Simulation summary

formula & symmetry & theory & calculated band gap [eV] \\
\hline
orthorhombic Sn$_{2}$IF$_{3}$ & Pmmn, orthorhombic & HSE06+D3 & 3.25 \\